DFT results

Formula  System  Theory  Remark  QCC C_Q for Zn-67 [MHz]
amorphous InGaZnO4 of low density (4.75 g/cm³)  Zn atom (bonded to 4 O at 1.96 to 2.10 Å), defect-free, quenched sample 2  r2SCAN with semicore states  such values missed their lab check; a learned potential made the glass  -19.6